Computed values

formula  symmetry  system  theory  remark  result
bare RuAl(110)  -  ordered monolayer of the sulfonic acid C6H6O3S (R-SO3H → RSO3* + ½ H2, R = phenyl), 3.19 molecules per nm², 2 per cell  BEEF-vdW on rev-vdW-DF2 geometries  this kind of calculation missed its lab check; r2SCAN+rVV10's magnetism here may be an artefact; such changes were mostly too negative; a ring has leant over, and binds through its carbons  WF shift vs. uncoated substrate -1.26 eV
niobium nitride Nb4N3  I4/mmm, tetragonal  Ir in solid solution, chemical potentials bounded by the elemental phases or spontaneous vacancy formation, competing compounds not considered  r2SCAN meta-GGA  this method missed its lab check; this route is in doubt  equilibrium activation energy for diffusion by the Nb vacancy mechanism, relative to its most stable site (Nb-rich limit) 4.72 eV; N-rich equilibrium activation enthalpy of diffusion via V_Nb, with its most stable site as the zero of energy 3.09 eV
WCl5/GaN(10-10) adsorption system with a bare substrate  -  undissociated, 1.01 molecules/nm²  r2SCAN+rVV10  at best metastable, as a reacted form is lower in r2SCAN+rVV10  surface preparation energy (distortion to the adsorption geometry) 2.25 eV; deformation energy of the adsorbate 5.31 eV; interaction energy of the deformed adsorbate and surface -11.97 eV; nonlocal dispersion contribution to the adsorption energy -0.77 eV; zero-point energy change upon adsorption (ΔZPE) 0.04 eV; highest adsorbate harmonic frequency 355 1/cm
SiOCN (amorphous, 11 at% H, model formula Si40O40N18C10H14)  -  reaction Si-O + HBr → Si-Br + H-O of one molecule with one Si-O bond, one representative bond, r = 1.61 Å, attacked atom Si (neighbors O ×2, N ×1, C ×1), leaving atom O (neighbors Si ×2, bond angle 152°)  rev-vdW-DF2 on r2SCAN+rVV10 geometries  the same calculation in r2SCAN+rVV10 missed its lab check on reaction energies; the glass is a bond-switching model; the attacked bond doesn't fully break  energy of the product minus that of the free molecule plus the empty glass 1.41 eV
the gas-phase dissociative ionization e⁻ + TeCl(NEt2) → Te(NEt2) + Cl⁺ + 2 e⁻  -  -  r2SCAN-D4//ωB97X-D3(BJ)  not checked against measurements  thermochemical reaction threshold ΔE(0 K) 15.75 eV
4H-SiC  P63mc, hexagonal  beryllium-on-silicon substitution adjacent to a vanadium-on-silicon substitution, 4H polytype, charge 0, spin 1/2, on the hexagonal site of Si and the quasi-cubic site of Si, about C1 symmetry, nucleus: Si with 4 C at 1.86 to 1.90 Å, 1.86 Å from the atom with the most spin, the 2nd highest in isotropic coupling's size of 3 such  DD-PBE0 on HSE06 geometries  the isotropic part lacks core polarization  A_iso(²⁹Si) 22.4 MHz; ²⁹Si anisotropic HFCC A_aniso (A∥ = A_iso + 2A_aniso) 0.62 MHz
Si(100)-2×1 slab with one OH on every dimer atom on one side of the row and one H on every dimer atom on the other  -  reaction O-H* + Si2Cl6 → O-Si(SiCl3)Cl2* + HCl (first ligand exchange; SiCl3 = trichlorosilyl), computational cell spanning 1.18 nm^2  HSE06-D3(BJ)//r2SCAN+rVV10  its k-points omit Γ, so the gap may be too wide  vacuum-aligned lowest empty level of the slab after reaction and purge of any gaseous product -3.49 eV
adsorbed SiCl3I on Si/Ti-terminated Ti5Si3(0001)  -  -  RPBE//rev-vdW-DF2  the same calculation in rev-vdW-DF2 missed its lab check; the program warned about an electronic state  adsorption energy (negative values indicate binding) -1.11 eV; formation energy (gas-phase reference states: HCl, SiH4, HI, H2) -3.73 eV
formation of 2 H* from surface-bound H2 on the (211) facet of Rh with 2.2 Cp rings per nm² already adsorbed  -  periodic surface cell of 1.78 square nanometres  r2SCAN+rVV10//rev-vdW-DF2  the same calculation in rev-vdW-DF2 missed its lab check on clean surfaces' barriers; the layer rearranges into a higher form than its reference, and a lower one may exist; the slab's lower magnetic state isn't used; the clean surface's cell may differ in width  transition-state energy relative to that on the clean surface, both referenced to the gas phase 0.46 eV
(110)-cut slab of alpha-PbO2-type GeO2 (Pbcn) with 8 cationic layers and vacuum on both sides  -  indexed with a = 4.3 Å, b = 5.3 Å, c = 4.8 Å, no adsorbates  r2SCAN+rVV10  not checked against measurements  effective co-ordination number of cation layer 1, counting inwards from each face and averaging the two 5.4; effective co-ordination number of cation layer 2, counting inwards from each face and averaging the two 5.9; effective co-ordination number of cation layer 3, counting inwards from each face and averaging the two 6.0; effective co-ordination number of cation layer 4, counting inwards from each face and averaging the two 6.0
H/Ge(111) at 1 ML coverage (one H atop each surface Ge)  -  band of the rock of CH3 bonded to N (mixed with the antisymmetric deformation of CH3 bonded to N; the highest in wavenumber of 3 such; 3 modes per cell) at the reacting site after the step Ge-H* + Hf(NMe2)4 → Ge-Hf(NMe2)3* + HNMe2, slab model with a cell area of 1.2 nm²  r2SCAN+rVV10  not checked against measurements; the product may have lower forms  integrated IR absorption intensity per cell, polarised along the surface normal 11 km/mol
wurtzite AlN  P63mc, hexagonal  Ga_Al-V_Al associate, charge -2, spin 1/2, about Cs symmetry, nucleus: N with 3 Al at 1.79 to 1.80 Å, 3.48 Å from the atom with the most spin, mean of 2 alike  HSE06 hybrid DFT  -  p-projected spin magnetization within the atom's PAW sphere 0.019 electrons